Simulation summary

| crystal | symmetry | theory | result |
|---|---|---|---|
| Nb2Mn4O9 | Cc, no. 9 | r2SCAN+U | hole mass (along a) 4.8 m_e; hole mass (along b) 16 m_e |
| P5N5Br10 | P-1, no. 2 | r2SCAN+rVV10 | hole mass (at 10° from a) 3.1 m_e; hole mass (at 10° from the normal to the ac plane) 14 m_e; hole mass (at 16° from the normal to the ab plane) 15 m_e |
| TiBaTeO6 | P-31c, no. 163 | r2SCAN meta-GGA | hole mass (in the ab plane) 3.7 m_e; hole mass (along c) 2.9 m_e |
| Nb2Ag2BaO7 | Imm2, no. 44 | r2SCAN meta-GGA | hole mass (along b) 1.6 m_e; hole mass (along a) 2.4 m_e; hole mass (along c) 8.3 m_e |
| NpS2Br2 | C2/m, no. 12 | r2SCAN+rVV10 | hole mass (along c) 4.8 m_e; hole mass (along b) 14 m_e; hole mass (normal to the bc plane) 41 m_e |
| Mg2CrWO6 | P1 | r2SCAN+U | hole mass (at 7° from [10−1]) 1.4 m_e; hole mass (at 12° from the normal to the ac plane) 6.9 m_e; hole mass (at 9° from [111]) 45 m_e |
| PuSc2AgO8 | C2/m, no. 12 | r2SCAN meta-GGA | hole mass (along b) 1.6 m_e; hole mass (at 12° from the normal to the ab plane) 3.2 m_e; hole mass (at 12° from a) 12 m_e |
| Fr2LiGaF6 | P-3m1 | r2SCAN meta-GGA | hole mass (in the ab plane) 22 m_e; hole mass (along c) 14 m_e |
| ScAgBaTe3 | P21/m, no. 11 | r2SCAN+rVV10 | hole mass (along b) 0.21 m_e; hole mass (at 16° from [101]) 0.72 m_e; hole mass (at 9° from [10−1]) 1.4 m_e |
| ordered K0.5Li0.5CeSe2 | Cmcm, no. 63 | r2SCAN+rVV10 | hole mass (along a) 33 m_e |
| Ca(HSeO3)2·H2O | P-1, no. 2 | r2SCAN meta-GGA | hole mass (at 8° from [01−1]) 4.3 m_e; hole mass (at 13° from [011]) 11 m_e; hole mass (at 9° from a) 34 m_e |
| ULa3Cs3S8 | R-3m, no. 166 | r2SCAN+rVV10 | hole mass (in the ab plane) 2.2 m_e; hole mass (along c) 26 m_e |
| CaTh(BO3)2 | R-3 | r2SCAN meta-GGA | hole mass (in the ab plane) 4.8 m_e; hole mass (along c) 5.3 m_e |
| RuP3 | P-1, no. 2 | r2SCAN meta-GGA | hole mass (at 23° from a) 0.78 m_e; hole mass (at 42° from b) 2.9 m_e; hole mass (at 23° from the normal to the ab plane) 6.2 m_e |
| GaK4Cl5 | I4/m, no. 87 | r2SCAN+rVV10 | hole mass (in the ab plane) 24 m_e; hole mass (along c) 0.40 m_e |
| CaTaF7 | P21/m | r2SCAN meta-GGA | hole mass (along b) 2.2 m_e; hole mass (at 16° from a) 11 m_e; hole mass (at 16° from the normal to the ab plane) 16 m_e |
| K3BiSc2Se6 | C2/m | r2SCAN+rVV10 | hole mass (along a) 0.75 m_e; hole mass (along b) 0.92 m_e; hole mass (normal to the ab plane) 12 m_e |
| ScPbCsCl6 | P312, no. 149 | r2SCAN+rVV10 | hole mass (in the ab plane) 12 m_e; hole mass (along c) 33 m_e |
| V2Bi4O11 | Cm, no. 8 | r2SCAN meta-GGA | hole mass (along b) 1.4 m_e; hole mass (along [10−1]) 2.8 m_e; hole mass (along [101]) 4.7 m_e |
| Cu2Mn3TiP6O24 | P1, no. 1 | r2SCAN+U | hole mass (at 19° from [111]) 3.4 m_e; hole mass (at 23° from [10−1]) 25 m_e; hole mass (at 14° from b) 28 m_e |
| SnLi2Br4 | C2/m, no. 12 | r2SCAN+rVV10 | hole mass (along b) 0.56 m_e; hole mass (at 4° from a) 0.61 m_e; hole mass (at 4° from the normal to the ab plane) 8.0 m_e |
| Ti6CCl12 | P1, no. 1 | r2SCAN+U | hole mass (along [01−1]) 15 m_e; hole mass (along [011]) 25 m_e |
| NbCsBr3Cl3 | R3m, no. 160 | r2SCAN+rVV10 | hole mass (in the ab plane) 1.6 m_e; hole mass (along c) 5.2 m_e |
| CsRbNaBP2 | C2/m | r2SCAN+rVV10 | hole mass (along b) 1.2 m_e; hole mass (at 7° from [101]) 3.4 m_e; hole mass (at 8° from [10−1]) 15 m_e |